GaN(0001) with 0.75 ML Cl (relative to top-layer Ga), top Ga atom (originally bonded to 3 N and 2 Cl) carrying 2 OiPr (the surface has 2 Cl fewer), 1.05 nm² surface cell | r2SCAN+rVV10 (remark: a state may be metastable; the polar slab has an unscreened field) | Bader atomic charge of Ga: 1.76 e | total Bader charge of the ligands: -1.27 e | outward displacement of the Ga atom: 0.10 angstrom | minimum bond length of the Ga atom to the surface: 1.94 angstrom | CN of Ga to the surface (remaining bonds, excluding ligands): 3
GaF3(01-12) slab at its fivefold-coordinated site, top Ga atom (originally bonded to 5 F) carrying 2 NMe3, 2.01 nm² surface cell | r2SCAN+rVV10 (remark: a state may be metastable) | Bader atomic charge of Ga: 2.03 e | total Bader charge of the ligands: 0.46 e | outward displacement of the Ga atom: 2.85 angstrom | minimum bond length of the Ga atom to the surface: 1.98 angstrom | CN of Ga to the surface (remaining bonds, excluding ligands): 3